Calculated properties

[PBEsol] CsI2Li [P-3m1, trigonal]: average electron effective mass = 0.32 m₀
[LDA (VWN)] beta-CSi: average electron effective mass = 0.30 m₀; vs experiment: electron mass = 0.31 m_e (zincblende)
[PBEsol] BaO3Zr [I4/mcm, tetragonal]: average electron effective mass = 0.50 m₀
[rev-vdW-DF2] In2ClI [Amm2], -1.5% uniaxial strain along [010] (remark: doubtful: the result may have an error that comes from the set-up or the analysis): average electron effective mass = 0.25 m₀
[PBE+D3(BJ)] SSeW [P3m1, trigonal], -0.75% uniaxial strain along [11-20] (remark: doubtful): average electron effective mass = 0.48 m₀
[PBE] Cd4Mg2Se3Te3 [P3m1, trigonal]: average electron effective mass = 0.10 m₀
[PBE+D3] Cd4SSeTe2 [Pm, monoclinic], at 2 GPa: average electron effective mass = 0.06 m₀
[LDA] BaO6SrZr2 [Amm2, orthorhombic], -1.5% uniaxial strain along [010]: average electron effective mass = 0.49 m₀